Calculated properties

Calculations on Al-doped InGaZnO4 (R3m, 6.25% of Zn sites, 7.7×10²⁰ cm⁻³) (non-SOC calculation, crystal with distinct Ga and Zn layers, ordered array of charge-neutral dopants, undoped lattice constants from r2SCAN) with r2SCAN (remark: the same calculation in HSE06 missed its lab check) yield a calculated change in the band gap (undoped host with as many electrons in jellium) of -0.001 eV, a rise of the absorption edge (undoped host with as many electrons in jellium) of 1.007 eV, an optical effective mass (undoped host with as many electrons in jellium) of 0.390 m_e and a unscreened plasma energy (undoped host with as many electrons in jellium) of 1.65 eV.